SevenNet-0 (machine-learned potential) run on ScMnPt2 (P4/mmm) finished: elastic constant C44 = 44.72 GPa, Poisson's ratio (Hill average) = 0.423, longitudinal speed of sound in a polycrystal = 3.898 km/s, transverse speed of sound in a polycrystal = 1.424 km/s, elastic Debye temperature = 189.7 K
PET-MAD-S 1.6 (machine-learned potential) run on BaAgCl6 (R-3m) finished: elastic constant C44 = 20.91 GPa, Poisson's ratio (Hill average) = 0.306, longitudinal speed of sound in a polycrystal = 3.566 km/s, transverse speed of sound in a polycrystal = 1.887 km/s, elastic Debye temperature = 211.2 K
PET-OMat-S (machine-learned potential) run on Sn4S2SeTe (R3m) finished: elastic constant C44 = 8.78 GPa, Poisson's ratio (Hill average) = 0.374, longitudinal speed of sound in a polycrystal = 2.815 km/s, transverse speed of sound in a polycrystal = 1.265 km/s, elastic Debye temperature = 140.3 K
EAM (force field) run on CoPtPd2 (I-4m2) finished: elastic constant C44 = 99.20 GPa, Poisson's ratio (Hill average) = 0.373, longitudinal speed of sound in a polycrystal = 4.938 km/s, transverse speed of sound in a polycrystal = 2.223 km/s, elastic Debye temperature = 310.9 K
GGA-PBEsol run on Ga2Al2SbAs3 (P3m1) finished: elastic constant C44 = 28.41 GPa, Poisson's ratio (Hill average) = 0.271, Vickers hardness (empirical estimate) = 5.168 GPa, longitudinal speed of sound in a polycrystal = 4.858 km/s, transverse speed of sound in a polycrystal = 2.723 km/s, elastic Debye temperature = 311.6 K
PET-OMat-S (machine-learned potential) run on Sc4CAs2 (I4/mmm), fixed Sc4CSb2 cell finished: elastic constant C44 = 28.89 GPa, Poisson's ratio (Hill average) = 0.163, longitudinal speed of sound in a polycrystal = 4.871 km/s, transverse speed of sound in a polycrystal = 3.091 km/s, elastic Debye temperature = 366.2 K
PET-MAD-S 1.6 (machine-learned potential) run on Cd2Be6S5Te3 (P3m1) finished: elastic constant C44 = 25.83 GPa, Poisson's ratio (Hill average) = 0.292, longitudinal speed of sound in a polycrystal = 4.944 km/s, transverse speed of sound in a polycrystal = 2.678 km/s, elastic Debye temperature = 328.5 K
SevenNet-l3i5 (machine-learned potential) run on Nb2Pt (P4/nmm) finished: elastic constant C44 = 35.32 GPa, Poisson's ratio (Hill average) = 0.406, longitudinal speed of sound in a polycrystal = 4.390 km/s, transverse speed of sound in a polycrystal = 1.744 km/s, elastic Debye temperature = 226.1 K
MACE-MPA-0 (machine-learned potential) run on Y5La3Sb8 (R-3m) finished: elastic constant C44 = 45.58 GPa, Poisson's ratio (Hill average) = 0.249, longitudinal speed of sound in a polycrystal = 4.074 km/s, transverse speed of sound in a polycrystal = 2.356 km/s, elastic Debye temperature = 245.4 K
PET-OMAD-S (machine-learned potential) run on HfBi (P63/mmc) finished: elastic constant C44 = 76.88 GPa, Poisson's ratio (Hill average) = 0.358
PET-MAD-S 1.6 (machine-learned potential) run on B6NP4As (P3m1) finished: elastic constant C44 = 122.1 GPa, Poisson's ratio (Hill average) = 0.218, Vickers hardness (empirical estimate) = 18.03 GPa, longitudinal speed of sound in a polycrystal = 9.793 km/s, transverse speed of sound in a polycrystal = 5.878 km/s, elastic Debye temperature = 867.3 K
rev-vdW-DF2 run on GeSeS (P-4m2) (remark: doubtful: the cell is unstable against strain in DFT) finished: elastic constant C44 = 10.52 GPa, Poisson's ratio (Hill average) = 0.302
PET-OMat-S (machine-learned potential) run on BaMoSbO6 (P312) finished: elastic constant C44 = 32.24 GPa, Poisson's ratio (Hill average) = 0.335, longitudinal speed of sound in a polycrystal = 4.966 km/s, transverse speed of sound in a polycrystal = 2.472 km/s, elastic Debye temperature = 325.8 K
SevenNet-0 (machine-learned potential) run on MgTaAg6 (P4/mmm) finished: elastic constant C44 = 27.74 GPa, Poisson's ratio (Hill average) = 0.390, longitudinal speed of sound in a polycrystal = 3.532 km/s, transverse speed of sound in a polycrystal = 1.498 km/s, elastic Debye temperature = 192.5 K
MACE-MPA-0 (machine-learned potential) run on CsZn4P3 (R-3m) finished: elastic constant C44 = 19.53 GPa, Poisson's ratio (Hill average) = 0.265, longitudinal speed of sound in a polycrystal = 3.899 km/s, transverse speed of sound in a polycrystal = 2.204 km/s, elastic Debye temperature = 259.7 K
MACE-MPA-0 (machine-learned potential) run on ScMn2Ge4 (I4/mmm) (remark: doubtful: the cell is unstable against strain in DFT) finished: elastic constant C44 = 2.34 GPa, Poisson's ratio (Hill average) = 0.403
MACE-MPA-0 (machine-learned potential) run on InGa6N7 (R3m) finished: elastic constant C44 = 71.73 GPa, Poisson's ratio (Hill average) = 0.253, Vickers hardness (empirical estimate) = 13.22 GPa, longitudinal speed of sound in a polycrystal = 6.582 km/s, transverse speed of sound in a polycrystal = 3.784 km/s, elastic Debye temperature = 542.8 K
SevenNet-l3i5 (machine-learned potential) run on La3O (P6_322), fixed Y3O cell finished: elastic constant C44 = 8.55 GPa, Poisson's ratio (Hill average) = 0.467, longitudinal speed of sound in a polycrystal = 3.489 km/s, transverse speed of sound in a polycrystal = 0.875 km/s, elastic Debye temperature = 106.1 K
PET-MAD-S 1.6 (machine-learned potential) run on K2NaBi (P6_3/mmc) finished: elastic constant C44 = 8.48 GPa, Poisson's ratio (Hill average) = 0.185, longitudinal speed of sound in a polycrystal = 2.817 km/s, transverse speed of sound in a polycrystal = 1.752 km/s, elastic Debye temperature = 168.3 K
PET-OMat-S (machine-learned potential) run on HfZrSi2C4 (P3m1) finished: elastic constant C44 = 3.90 GPa, Poisson's ratio (Hill average) = 0.398
SevenNet-0 (machine-learned potential) run on Cr3Fe7Ni2Pd2 (P4mm) finished: elastic constant C44 = 108.0 GPa, Poisson's ratio (Hill average) = 0.366, longitudinal speed of sound in a polycrystal = 5.142 km/s, transverse speed of sound in a polycrystal = 2.365 km/s, elastic Debye temperature = 346.6 K
HSE run on RuPdP (F-43m) finished: elastic constant C44 = 52.02 GPa, Poisson's ratio (Hill average) = 0.334, longitudinal speed of sound in a polycrystal = 6.196 km/s, transverse speed of sound in a polycrystal = 3.094 km/s, elastic Debye temperature = 428.3 K
r²SCAN run on Sc3Al (Pm-3m) finished: elastic constant C44 = 55.69 GPa, Poisson's ratio (Hill average) = 0.224, longitudinal speed of sound in a polycrystal = 6.332 km/s, transverse speed of sound in a polycrystal = 3.775 km/s, elastic Debye temperature = 446.2 K
PET-OMat-S (machine-learned potential) run on NaLiCrO4 (I-4) finished: elastic constant C44 = 14.71 GPa, Poisson's ratio (Hill average) = 0.344, longitudinal speed of sound in a polycrystal = 4.563 km/s, transverse speed of sound in a polycrystal = 2.224 km/s, elastic Debye temperature = 298.8 K
PET-OMat-S (machine-learned potential) run on FePd6Co (P4/mmm) finished: elastic constant C44 = 89.78 GPa, Poisson's ratio (Hill average) = 0.308, longitudinal speed of sound in a polycrystal = 4.611 km/s, transverse speed of sound in a polycrystal = 2.431 km/s, elastic Debye temperature = 331.4 K
GGA-PBEsol run on LiTiIrSi (F-43m) finished: elastic constant C44 = 142.6 GPa, Poisson's ratio (Hill average) = 0.270, longitudinal speed of sound in a polycrystal = 6.031 km/s, transverse speed of sound in a polycrystal = 3.385 km/s, elastic Debye temperature = 476.6 K
MACE-MPA-0 (machine-learned potential) run on NbV5 (P-3m1) finished: elastic constant C44 = 54.31 GPa, Poisson's ratio (Hill average) = 0.437, longitudinal speed of sound in a polycrystal = 5.484 km/s, transverse speed of sound in a polycrystal = 1.839 km/s, elastic Debye temperature = 257.4 K
MACE-MPA-0 (machine-learned potential) run on Ni2B (P6_3/mmc) finished: elastic constant C44 = 70.03 GPa, Poisson's ratio (Hill average) = 0.354, longitudinal speed of sound in a polycrystal = 5.859 km/s, transverse speed of sound in a polycrystal = 2.785 km/s, elastic Debye temperature = 445.0 K
SevenNet-0 (machine-learned potential) run on MgGa2SiN4 (I-42m) finished: elastic constant C44 = 136.7 GPa, Poisson's ratio (Hill average) = 0.284, longitudinal speed of sound in a polycrystal = 8.034 km/s, transverse speed of sound in a polycrystal = 4.411 km/s, elastic Debye temperature = 654.0 K
SevenNet-l3i5 (machine-learned potential) run on TaZnAl2 (I4/mmm) finished: elastic constant C44 = 50.02 GPa, Poisson's ratio (Hill average) = 0.370, longitudinal speed of sound in a polycrystal = 4.802 km/s, transverse speed of sound in a polycrystal = 2.183 km/s, elastic Debye temperature = 293.0 K
GGA-PBEsol run on NbV4Co (F-43m) finished: elastic constant C44 = 62.60 GPa, largest spin moment on one atom = 1.219 μB, Poisson's ratio (Hill average) = 0.352, longitudinal speed of sound in a polycrystal = 6.002 km/s, transverse speed of sound in a polycrystal = 2.866 km/s, elastic Debye temperature = 401.8 K
PET-OMat-S (machine-learned potential) run on TaPd5Si (P4/mmm) finished: elastic constant C44 = 73.28 GPa, Poisson's ratio (Hill average) = 0.347, longitudinal speed of sound in a polycrystal = 4.774 km/s, transverse speed of sound in a polycrystal = 2.308 km/s, elastic Debye temperature = 309.4 K